Calculated properties

| compound | space group | theory | Poisson's ratio (Voigt–Reuss–Hill average) | polycrystalline P-wave velocity [km s⁻¹] | polycrystalline transverse sound velocity [km s⁻¹] | Debye temperature (elastic) [K] |
|---|---|---|---|---|---|---|
| TiMnCoSn | F-43m | HSE06 | 0.229 | 6.626 | 3.930 | 544.2 |
| Cr2Rh | Fd-3m | r2SCAN | 0.304 | 6.835 | 3.624 | 525.7 |